Calculated properties

Within DFT-PBE, the monoclinic ordered In₀.₂Ga₀.₄Al₀.₄As (010) surface (space group Cm) (film 6.2 angstroms in thickness) is found to have an electron affinity of 4.73 eV.
A neutral Li vacancy in a sheet of LiOH (24-atom cell) was studied in DFT-PBE, where its electron affinity equals 4.88 eV.
the rhombohedral ordered AlP₀.₅As₀.₂₅Sb₀.₂₅ (112̄0) surface (space group R3m) (film 8.0 angstroms in thickness) was studied in revPBE+D3(BJ), where its electron affinity equals 4.19 eV.
Within DFT-r2SCAN, the (11-20) surface of KInS2 (space group R-3m) (5.9 Å film) is found to have an electron affinity of 2.60 eV.
Within DFT-r2SCAN, the trigonal In₂GaPAs₂ (112̄0) surface (space group P3m1) (film 8.4 angstroms in thickness) is found to have an electron affinity of 3.96 eV.
Within RPBE, the orthorhombic Rb₂S (010) surface (space group Pnma) (film 10.1 angstroms in thickness) is found to have an electron affinity of 1.30 eV.
A sheet of beta-GaSe (space group P63/mmc) (1 layer) was studied in HSE06+D3(BJ), where its electron affinity equals 3.39 eV. Measurements on GaSe (phase not stated) find an electron affinity of 3.35 eV.
Within rSCAN, a two-dimensional structure of trigonal ordered InSe₀.₅S₀.₅ (space group P3̄m1) (layer count 1) (remark: doubtful) is found to have an electron affinity of 4.29 eV.
Within DFT-PBEsol, the (100) surface of rutile SnO2 (space group P42/mnm) (7.2 Å film) is found to have an electron affinity of 6.32 eV. As measured, SnO2 (rutile, P42/mnm) has an electron affinity of 4.5 eV (approximate, from conduction band minimum versus vacuum).
Within HSE06@PBE, a neutral selenium vacancy (VSe) (site 4 of 5) in a sheet of In₄Ga₂Se₅S (periodic cell with 36 atoms) (remark: doubtful) is found to have an electron affinity of 4.66 eV.
Within DFT-r2SCAN, the rhombohedral Ge₄Si₃C (112̄0) surface (space group R3m) (film 3.7 angstroms in thickness) is found to have an electron affinity of 4.30 eV.
Within RPBE+D3, the CuPt-ordered Al₀.₅Ga₀.₅As (112̄0) surface (film 8.0 angstroms in thickness) is found to have an electron affinity of 3.86 eV.